At the r2SCAN ΔSCF on r2SCAN+rVV10 geometries level, a surface Ru atom (bonded to 9 Ru, and to N of the adsorbate; 1.2 Å below the adsorbate-free surface's top heavy atom) beside intact adsorbed N2 on (0001) face of ruthenium with 25% of its hcp hollows filled by oxygen in a 2×2 superstructure (at a coverage of 0.99/nm²) shows a Ru 3d5/2 BE (vs. EF, one-point calibration to experiment) of 279.76 eV, a Ru 3d5/2 binding energy shift relative to the substrate peak of -0.24 eV, a Ru 3d5/2 BE shift from the substrate line (initial-state part only) of -0.30 eV and a ΔBE_final(Ru 3d5/2) vs. substrate peak of 0.06 eV. According to r2SCAN ΔSCF on r2SCAN+rVV10 geometries, a surface Ru atom (bonded to H, 6 Al and 4 Ru; level with the adsorbate-free surface's top heavy atom; one of 2 alike) beside reacted Pt(MeCp)Me3 (split into C8H12Pt (on Al and Ru), CH3 (on Al and Ru) and H (on Ru)) on clean RuAl(110) (at a coverage of 1.00/nm²) (remark: its lab check passed, but had no case like this; its calibration, in a metal, may not carry over; other products may be lower) has a Ru 3d5/2 BE (vs. EF, one-point calibration to experiment) of 278.55 eV.